Calculations on MgGeSbAs (I212121) (1 + 1 superlattice) with r²SCAN yield a calculated energy band gap of 0.69 eV.
Calculations on YPdAsP (P4/nmm) with PBEsol+DMFT yield a calculated energy band gap of 0.00 eV.